crystal  symmetry  case  method  volume [Å³ per atom]
Hf2MoPt  #123  -  PET-MAD-S 1.6 (machine-learned potential)  18.1
Rb2Au2SeTe  #38  -  LDA  32.1
TaNbV4  #216  -  rev-vdW-DF2  14.9
Hf5TiS6  #189  -  r2SCAN+SOC  16.8
Ba2SeS2  #36  -  SevenNet-l3i5 (machine-learned potential)  31.2
InGaPSb  Pmm2  -  PET-OMat-S (machine-learned potential)  28.1
CsK2Cu3As2  #166  under 4 GPa  PBEsol  22.4
SrLaPd2Sb2  #164  -  PET-OMat-S (machine-learned potential)  26.8